Simulation summary

formula  case  method  mean distance to the nearest neighbour [Å]  distance between the film's outermost nuclei [Å]  shortest distance between two atoms [Å]
ilmenite LiNbO3  (0001) surface plane, 18.9 Å thick film  GGA-PBEsol  1.926  17.16  1.882